DFT results

NiMnSe2 (P-4m2) by r2SCAN+rVV10 → net magnetic moment of the monolayer 3 μB per formula unit, overall nucleus-to-nucleus thickness of the 2D sheet 2.75 Å, layer strain upon isolation from the bulk -0.2 %, center-to-center distance between adjacent layers in the bulk 5.22 Å, min. interlayer contact length 3.76 Å
rhombohedral BaSr₂Zn₂Ge₂ (R3̄m, rhombohedral) by r2SCAN+rVV10 → net magnetic moment of the monolayer 1.88 μB per formula unit, overall nucleus-to-nucleus thickness of the 2D sheet 9.06 Å, layer strain upon isolation from the bulk 0.4 %, center-to-center distance between adjacent layers in the bulk 12.99 Å, min. interlayer contact length 4.54 Å
rhombohedral La₄C₂Se (R3̄m, rhombohedral) by r2SCAN+rVV10 → net magnetic moment of the monolayer 0.69 μB per formula unit, overall nucleus-to-nucleus thickness of the 2D sheet 9.83 Å, layer strain upon isolation from the bulk 0.0 %, center-to-center distance between adjacent layers in the bulk 14.04 Å, min. interlayer contact length 4.73 Å
monoclinic CrSb₂Se₄ (C2/m, monoclinic) by r2SCAN+rVV10 → net magnetic moment of the monolayer 4 μB per formula unit, overall nucleus-to-nucleus thickness of the 2D sheet 4.83 Å, center-to-center distance between adjacent layers in the bulk 6.89 Å, min. interlayer contact length 3.18 Å
rhombohedral Mn₃GeCl₈ (R3̄m, rhombohedral) by r2SCAN+U+rVV10 → net magnetic moment of the monolayer 15 μB per formula unit, overall nucleus-to-nucleus thickness of the 2D sheet 2.84 Å, layer strain upon isolation from the bulk -0.2 %, center-to-center distance between adjacent layers in the bulk 5.81 Å, min. interlayer contact length 3.65 Å
rhombohedral PuIBrF (R3m, rhombohedral) by r2SCAN+rVV10 → net magnetic moment of the monolayer 5 μB per formula unit, overall nucleus-to-nucleus thickness of the 2D sheet 4.12 Å, layer strain upon isolation from the bulk 0.0 %, center-to-center distance between adjacent layers in the bulk 7.38 Å, min. interlayer contact length 4.05 Å
monoclinic CrTe₅ (P2/m, monoclinic) by r2SCAN+rVV10 → net magnetic moment of the monolayer 2.4 μB per formula unit, overall nucleus-to-nucleus thickness of the 2D sheet 3.44 Å, center-to-center distance between adjacent layers in the bulk 5.87 Å, min. interlayer contact length 3.25 Å
monoclinic CrTi₂Se₆ (C2/m, monoclinic) by r2SCAN+rVV10 → net magnetic moment of the monolayer 2.6 μB per formula unit, overall nucleus-to-nucleus thickness of the 2D sheet 3.09 Å, layer strain upon isolation from the bulk -0.3 %, center-to-center distance between adjacent layers in the bulk 6.27 Å, min. interlayer contact length 3.75 Å
trigonal CaMn₈S₁₆ (P3̄m1, trigonal) by r2SCAN+rVV10 → net magnetic moment of the monolayer 26 μB per formula unit, overall nucleus-to-nucleus thickness of the 2D sheet 9.31 Å, layer strain upon isolation from the bulk -0.4 %, center-to-center distance between adjacent layers in the bulk 12.05 Å, min. interlayer contact length 3.41 Å
monoclinic C₁₄H₁₆FeN₂O₆ (P2₁/c, monoclinic) by r2SCAN+rVV10 → net magnetic moment of the monolayer 4 μB per formula unit, overall nucleus-to-nucleus thickness of the 2D sheet 6.76 Å, center-to-center distance between adjacent layers in the bulk 5.52 Å, min. interlayer contact length 1.70 Å
monoclinic Ba₄PdP (P2/m, monoclinic) by r2SCAN+rVV10 → net magnetic moment of the monolayer 0.36 μB per formula unit, overall nucleus-to-nucleus thickness of the 2D sheet 3.34 Å, center-to-center distance between adjacent layers in the bulk 7.83 Å, min. interlayer contact length 5.13 Å
monoclinic C₈H₇Co₂O₆P (Cc, monoclinic) by r2SCAN+rVV10 → net magnetic moment of the monolayer 0.00 μB per formula unit, overall nucleus-to-nucleus thickness of the 2D sheet 11.85 Å, center-to-center distance between adjacent layers in the bulk 11.88 Å, min. interlayer contact length 2.40 Å
TiV3Se8 (R-3m) by r2SCAN+rVV10 → net magnetic moment of the monolayer 3.59 μB per formula unit, overall nucleus-to-nucleus thickness of the 2D sheet 3.11 Å, layer strain upon isolation from the bulk 0.0 %, center-to-center distance between adjacent layers in the bulk 6.32 Å, min. interlayer contact length 3.76 Å
monoclinic Mn₂TiTe₆ (C2/m, monoclinic) by r2SCAN+rVV10 → net magnetic moment of the monolayer 6.3 μB per formula unit, overall nucleus-to-nucleus thickness of the 2D sheet 3.38 Å, layer strain upon isolation from the bulk -0.9 %, center-to-center distance between adjacent layers in the bulk 6.55 Å, min. interlayer contact length 3.87 Å
monoclinic Sc₂BrCl₃ (C2/m, monoclinic) by r2SCAN+rVV10 → net magnetic moment of the monolayer 0.00 μB per formula unit, overall nucleus-to-nucleus thickness of the 2D sheet 3.51 Å, layer strain upon isolation from the bulk 0.0 %, center-to-center distance between adjacent layers in the bulk 6.34 Å, min. interlayer contact length 3.51 Å